{"formula": "Na3AmF6", "sg": "P21/c", "xc": "DFT-r2SCAN", "6d orbital population per Am atom (occupied states)": 1.0, "barycentre of the filled part of the Am 6d band referenced to the valence band edge Ev [eV]": -5.40, "5f orbital population per Am atom (occupied states)": 6.2, "barycentre of the filled part of the Am 5f band referenced to the valence band edge Ev [eV]": -0.51, "2p orbital population per F atom (occupied states)": 5.6, "barycentre of the filled part of the F 2p band referenced to the valence band edge Ev [eV]": -4.78}
{"formula": "rhombohedral Ag3 Fr1 K2 P2", "sg": "R-3m", "xc": "r2SCAN+rVV10", "3p orbital population per K atom (occupied states)": 6.0, "barycentre of the filled part of the K 3p band referenced to the valence band edge Ev [eV]": -14.53, "4d orbital population per Ag atom (occupied states)": 9.8, "barycentre of the filled part of the Ag 4d band referenced to the valence band edge Ev [eV]": -4.20, "3p orbital population per P atom (occupied states)": 4.4, "barycentre of the filled part of the P 3p band referenced to the valence band edge Ev [eV]": -1.56}
{"formula": "Zr2Re", "sg": "P42/mnm", "xc": "DFT-r2SCAN", "4d orbital population per Zr atom (occupied states)": 3.1, "normalized first moment of the occupied Zr 4d projected density of states about EF [eV]": -1.53, "5d orbital population per Re atom (occupied states)": 6.0, "normalized first moment of the occupied Re 5d projected density of states about EF [eV]": -2.29}
{"formula": "monoclinic Ga1 Ir5 Ti6", "sg": "C2/m", "xc": "DFT-r2SCAN", "4p orbital population per Ga atom (occupied states)": 2.7, "normalized first moment of the occupied Ga 4p projected density of states about EF [eV]": -3.37}
{"formula": "monoclinic O8 Ru1 S2 Tl1", "sg": "C2/m", "xc": "DFT-r2SCAN", "6s orbital population per Tl atom (occupied states)": 2.0, "barycentre of the filled part of the Tl 6s band referenced to the valence band edge Ev [eV]": -3.60, "6p orbital population per Tl atom (occupied states)": 0.4, "barycentre of the filled part of the Tl 6p band referenced to the valence band edge Ev [eV]": -5.59, "4d orbital population per Ru atom (occupied states)": 6.2, "barycentre of the filled part of the Ru 4d band referenced to the valence band edge Ev [eV]": -2.29}
{"formula": "orthorhombic Ga3 La1 Mg1", "sg": "Cmcm", "xc": "DFT-r2SCAN", "4p orbital population per Ga atom (occupied states)": 2.4, "normalized first moment of the occupied Ga 4p projected density of states about EF [eV]": -2.39}
{"formula": "hexagonal Al4 Ga2 Sr3", "sg": "P-6m2", "xc": "DFT-r2SCAN", "4s orbital population per Ga atom (occupied states)": 1.2, "normalized first moment of the occupied Ga 4s projected density of states about EF [eV]": -6.44, "4p orbital population per Ga atom (occupied states)": 2.7, "normalized first moment of the occupied Ga 4p projected density of states about EF [eV]": -2.04, "3p orbital population per Al atom (occupied states)": 2.6, "normalized first moment of the occupied Al 3p projected density of states about EF [eV]": -1.97}
{"formula": "AcAuAsH", "sg": "P3m1", "xc": "DFT-r2SCAN", "6d orbital population per Ac atom (occupied states)": 2.1, "5f orbital population per Ac atom (occupied states)": 0.5, "barycentre of the filled part of the Ac 5f band referenced to the valence band edge Ev [eV]": -3.33, "5d orbital population per Au atom (occupied states)": 9.6, "barycentre of the filled part of the Au 5d band referenced to the valence band edge Ev [eV]": -5.08, "4s orbital population per As atom (occupied states)": 1.6}
{"formula": "Sr2Zn3AlSn4", "sg": "P-4m2", "xc": "DFT-r2SCAN", "5p orbital population per Sn atom (occupied states)": 3.6, "normalized first moment of the occupied Sn 5p projected density of states about EF [eV]": -3.06}
{"formula": "MnPd3Ga2", "sg": "P4/mmm", "xc": "DFT-r2SCAN", "3d orbital population per Mn atom (occupied states)": 5.4, "normalized first moment of the occupied Mn 3d projected density of states about EF [eV]": -3.67, "4d orbital population per Pd atom (occupied states)": 9.3, "normalized first moment of the occupied Pd 4d projected density of states about EF [eV]": -3.74, "4s orbital population per Ga atom (occupied states)": 1.1, "normalized first moment of the occupied Ga 4s projected density of states about EF [eV]": -7.65}
{"formula": "monoclinic In2Mo2O7(SeO3)2·H2O", "sg": "C2/c", "xc": "DFT-r2SCAN", "1s orbital population per H atom (occupied states)": 0.3, "barycentre of the filled part of the H 1s band referenced to the valence band edge Ev [eV]": -7.27, "4p orbital population per Se atom (occupied states)": 2.1, "barycentre of the filled part of the Se 4p band referenced to the valence band edge Ev [eV]": -4.39, "2p orbital population per O atom (occupied states)": 4.8, "barycentre of the filled part of the O 2p band referenced to the valence band edge Ev [eV]": -2.43}
{"formula": "orthorhombic Sb1 Ti4", "sg": "Imma", "xc": "DFT-r2SCAN", "3d orbital population per Ti atom (occupied states)": 3.0, "normalized first moment of the occupied Ti 3d projected density of states about EF [eV]": -1.30, "5s orbital population per Sb atom (occupied states)": 1.5, "normalized first moment of the occupied Sb 5s projected density of states about EF [eV]": -10.69, "5p orbital population per Sb atom (occupied states)": 3.8, "normalized first moment of the occupied Sb 5p projected density of states about EF [eV]": -4.22}
{"formula": "Y2Zn4GaAl3", "sg": "P-4m2", "xc": "DFT-r2SCAN", "4d orbital population per Y atom (occupied states)": 2.4, "normalized first moment of the occupied Y 4d projected density of states about EF [eV]": -2.21, "3d orbital population per Zn atom (occupied states)": 9.9, "normalized first moment of the occupied Zn 3d projected density of states about EF [eV]": -7.81, "4s orbital population per Ga atom (occupied states)": 1.2, "normalized first moment of the occupied Ga 4s projected density of states about EF [eV]": -6.91}
{"formula": "tetragonal ordered Ta0.5Nb0.5Rh", "sg": "P4/mmm", "xc": "DFT-r2SCAN", "5d orbital population per Ta atom (occupied states)": 3.8, "normalized first moment of the occupied Ta 5d projected density of states about EF [eV]": -2.56, "4d orbital population per Nb atom (occupied states)": 4.2, "normalized first moment of the occupied Nb 4d projected density of states about EF [eV]": -2.54, "4d orbital population per Rh atom (occupied states)": 8.2, "normalized first moment of the occupied Rh 4d projected density of states about EF [eV]": -3.07}
{"formula": "CsTa4S8", "sg": "R-3m", "xc": "r2SCAN+rVV10", "5p orbital population per Cs atom (occupied states)": 6.0, "normalized first moment of the occupied Cs 5p projected density of states about EF [eV]": -9.43, "5d orbital population per Ta atom (occupied states)": 3.8, "3p orbital population per S atom (occupied states)": 4.5, "normalized first moment of the occupied S 3p projected density of states about EF [eV]": -4.30}
{"formula": "rhombohedral Am1 O1 P1 Zn1", "sg": "R-3m", "xc": "DFT-r2SCAN", "3p orbital population per P atom (occupied states)": 4.4, "normalized first moment of the occupied P 3p projected density of states about EF [eV]": -2.96, "2p orbital population per O atom (occupied states)": 4.7, "normalized first moment of the occupied O 2p projected density of states about EF [eV]": -4.19}
{"formula": "monoclinic Ag1 Ga3 Sc6", "sg": "P2_1/m", "xc": "DFT-r2SCAN", "3d orbital population per Sc atom (occupied states)": 1.9, "normalized first moment of the occupied Sc 3d projected density of states about EF [eV]": -1.45, "4d orbital population per Ag atom (occupied states)": 9.7, "normalized first moment of the occupied Ag 4d projected density of states about EF [eV]": -5.33, "4s orbital population per Ga atom (occupied states)": 1.3, "normalized first moment of the occupied Ga 4s projected density of states about EF [eV]": -6.48}
{"formula": "monoclinic MgAl(HPO4)(PO4)·2H2O", "sg": "P2_1", "xc": "DFT-r2SCAN", "2p orbital population per O atom (occupied states)": 5.1, "barycentre of the filled part of the O 2p band referenced to the valence band edge Ev [eV]": -2.91}
{"formula": "orthorhombic Cu1 Ni1 Pt2 Sc2", "sg": "Ibam", "xc": "DFT-r2SCAN", "3d orbital population per Cu atom (occupied states)": 9.8, "normalized first moment of the occupied Cu 3d projected density of states about EF [eV]": -2.88}
{"formula": "hexagonal Ag3 Al2 La1", "sg": "P6/mmm", "xc": "DFT-r2SCAN", "5d orbital population per La atom (occupied states)": 2.3, "normalized first moment of the occupied La 5d projected density of states about EF [eV]": -1.96, "4f orbital population per La atom (occupied states)": 0.1, "normalized first moment of the occupied La 4f projected density of states about EF [eV]": -1.87, "4d orbital population per Ag atom (occupied states)": 9.7, "normalized first moment of the occupied Ag 4d projected density of states about EF [eV]": -5.34}
{"formula": "Hf3NiPt2Zn3", "sg": "P-62m", "xc": "DFT-r2SCAN", "5d orbital population per Hf atom (occupied states)": 3.2, "normalized first moment of the occupied Hf 5d projected density of states about EF [eV]": -2.78, "3d orbital population per Ni atom (occupied states)": 9.0, "normalized first moment of the occupied Ni 3d projected density of states about EF [eV]": -1.89, "5d orbital population per Pt atom (occupied states)": 8.9, "normalized first moment of the occupied Pt 5d projected density of states about EF [eV]": -4.31}
{"formula": "cubic F6 Fr2 In1 K1", "sg": "Fm-3m", "xc": "DFT-r2SCAN", "2p orbital population per F atom (occupied states)": 5.7, "barycentre of the filled part of the F 2p band referenced to the valence band edge Ev [eV]": -0.62}
{"formula": "tetragonal Al4 In1 La2 Pt3", "sg": "P-4m2", "xc": "DFT-r2SCAN", "5s orbital population per In atom (occupied states)": 1.0, "normalized first moment of the occupied In 5s projected density of states about EF [eV]": -6.51, "5p orbital population per In atom (occupied states)": 2.2, "normalized first moment of the occupied In 5p projected density of states about EF [eV]": -3.32, "3p orbital population per Al atom (occupied states)": 2.1, "normalized first moment of the occupied Al 3p projected density of states about EF [eV]": -3.04}
{"formula": "BaMg4Sn8", "sg": "I4/mmm", "xc": "DFT-r2SCAN", "5p orbital population per Ba atom (occupied states)": 6.0, "normalized first moment of the occupied Ba 5p projected density of states about EF [eV]": -14.30, "5s orbital population per Sn atom (occupied states)": 1.8, "normalized first moment of the occupied Sn 5s projected density of states about EF [eV]": -6.94, "5p orbital population per Sn atom (occupied states)": 2.9, "normalized first moment of the occupied Sn 5p projected density of states about EF [eV]": -3.00}
{"formula": "monoclinic Am1 Ba2 K3 O6", "sg": "C2/m", "xc": "DFT-r2SCAN", "3p orbital population per K atom (occupied states)": 5.9, "barycentre of the filled part of the K 3p band referenced to the valence band edge Ev [eV]": -13.40, "5p orbital population per Ba atom (occupied states)": 5.9, "barycentre of the filled part of the Ba 5p band referenced to the valence band edge Ev [eV]": -11.39, "6d orbital population per Am atom (occupied states)": 1.5, "barycentre of the filled part of the Am 6d band referenced to the valence band edge Ev [eV]": -2.69}
{"formula": "Sc6Ni2Ag", "sg": "Immm", "xc": "DFT-r2SCAN", "3d orbital population per Sc atom (occupied states)": 1.9, "normalized first moment of the occupied Sc 3d projected density of states about EF [eV]": -1.32, "3d orbital population per Ni atom (occupied states)": 8.9, "normalized first moment of the occupied Ni 3d projected density of states about EF [eV]": -2.29, "4d orbital population per Ag atom (occupied states)": 9.7, "normalized first moment of the occupied Ag 4d projected density of states about EF [eV]": -5.24}
{"formula": "Y3GaAl3", "sg": "Imm2", "xc": "DFT-r2SCAN", "3p orbital population per Al atom (occupied states)": 2.3, "normalized first moment of the occupied Al 3p projected density of states about EF [eV]": -2.33}
{"formula": "monoclinic Hf2 Pd1 Pt1 Sn2", "sg": "Pm", "xc": "DFT-r2SCAN", "5d orbital population per Hf atom (occupied states)": 2.9, "barycentre of the filled part of the Hf 5d band referenced to the valence band edge Ev [eV]": -2.44, "4d orbital population per Pd atom (occupied states)": 9.1, "barycentre of the filled part of the Pd 4d band referenced to the valence band edge Ev [eV]": -4.10, "5d orbital population per Pt atom (occupied states)": 8.8, "barycentre of the filled part of the Pt 5d band referenced to the valence band edge Ev [eV]": -4.21}
{"formula": "CuAu3", "sg": "Pm-3m", "xc": "DFT-r2SCAN", "3d orbital population per Cu atom (occupied states)": 9.8, "normalized first moment of the occupied Cu 3d projected density of states about EF [eV]": -2.30, "5d orbital population per Au atom (occupied states)": 9.7, "normalized first moment of the occupied Au 5d projected density of states about EF [eV]": -4.65}
{"formula": "tetragonal Ba1 Na2 O4 Pb1", "sg": "I-42m", "xc": "DFT-r2SCAN", "2p orbital population per O atom (occupied states)": 5.1, "barycentre of the filled part of the O 2p band referenced to the valence band edge Ev [eV]": -0.95}
{"formula": "Ba3AlS4Br", "sg": "Pnma", "xc": "r2SCAN+rVV10", "5p orbital population per Ba atom (occupied states)": 6.0, "barycentre of the filled part of the Ba 5p band referenced to the valence band edge Ev [eV]": -11.99, "3p orbital population per Al atom (occupied states)": 1.8, "3p orbital population per S atom (occupied states)": 5.2, "barycentre of the filled part of the S 3p band referenced to the valence band edge Ev [eV]": -1.36, "4p orbital population per Br atom (occupied states)": 5.8}
{"formula": "tetragonal Nb2 Pt9 Rh1", "sg": "P4/mmm", "xc": "DFT-r2SCAN", "4d orbital population per Nb atom (occupied states)": 4.0, "normalized first moment of the occupied Nb 4d projected density of states about EF [eV]": -4.00, "4d orbital population per Rh atom (occupied states)": 8.3, "normalized first moment of the occupied Rh 4d projected density of states about EF [eV]": -1.92, "5d orbital population per Pt atom (occupied states)": 8.9, "normalized first moment of the occupied Pt 5d projected density of states about EF [eV]": -3.91}